First-principles data

Compound  Space group  Case  Theory  Remark  Result
TiB2  P6/mmm  AlB2-type structure, in tension along [2-1-10], other stresses relaxed  r2SCAN meta-GGA  past the first instability in r2SCAN  smallest Christoffel matrix eigenvalue ρv² over all directions at 20% tensile strain -268.2 GPa; smallest Christoffel matrix eigenvalue ρv² over all directions at 22.5% tensile strain -1801.4 GPa
Ga2O3  R-3c  corundum-type structure, in tension along [0001], other stresses relaxed  r2SCAN meta-GGA  -  smallest Christoffel matrix eigenvalue ρv² over all directions at 10% tensile strain 14.5 GPa
cubic yttrium oxide  Ia-3, #206  bixbyite-type structure, in tension along [100], other stresses relaxed  r2SCAN meta-GGA  -  smallest Christoffel matrix eigenvalue ρv² over all directions at 12.5% tensile strain 24.6 GPa; smallest Christoffel matrix eigenvalue ρv² over all directions at 17.5% tensile strain 14.8 GPa
cubic cadmium telluride  F-43m, #216  in compression along [110], other stresses relaxed  r2SCAN meta-GGA  past the first instability in r2SCAN  ρv² of the softest acoustic phonon as q → 0 (compressive strain ε = 12%) -0.6 GPa; ρv² of the softest acoustic phonon as q → 0 (compressive strain ε = 14%) -2.6 GPa; ρv² of the softest acoustic phonon as q → 0 (compressive strain ε = 22%) -11.0 GPa